Calculated properties

formula; space group; functional; surface energy [J/m²]
(111)-oriented intermetallic Ni2PtGa surface; #123; r2SCAN meta-GGA; 1.65